{"compound": "NbTaAs2O10", "space_group": "Amm2", "method": "HSE06", "calculated E_g [eV]": 4.96}
{"compound": "Ga2BiAs", "space_group": "P-4m2", "method": "LDA", "calculated E_g [eV]": 0.00}